First-principles data

Crystal  Symmetry  System  Method  Result
MgCdTi2O6  R3  Ta substituting for Ti (site 1 of 2), 1 in 8  PET-OMat-S (machine-learned potential)  ΔE_sub 0.3 eV
InAlO3  R3m  neutral Al_In defect, 35-atom cell  PBE  average outward displacement of the defect's nearest neighbors -0.189 Å; maximum host-atom displacement 0.210 Å